Computed values

- near-interface In_Hf in an a-HfO2/a-InGa3Zn2O8 stack, site in the amorphous HfO2 film, 0.4 Å off interface 1, CN = 6 (O): HSE06 hybrid DFT (remark: one site in one model; a metastable level; this method missed its lab check) (0/-1) charge transition level above the VBM of amorphous InGa3Zn2O8 1.32 eV, conduction band minimum of amorphous InGa3Zn2O8 minus the (0/-1) charge transition level 1.54 eV, (0/-1) charge transition level above the VBM of amorphous HfO2 0.76 eV, conduction band minimum of amorphous HfO2 minus the (0/-1) charge transition level 4.79 eV